DFT results

Crystal; Space group; Functional; Average electron effective mass [m_e]
SSe2Th; Pm; rVV10; 0.40